Simulation summary

At the r2SCAN+rVV10 level, the reaction Ru(dmbd)(CO)3 → RuC9H10O3* (in which its C bonds to the surface's N; Ru(dmbd)(CO)3 = tricarbonyl(2,3-dimethylbutadiene)ruthenium) on bare TiN(100) (1.16 nm² cell) shows a d(C–N) of the new bond in the product of 1.38 Å.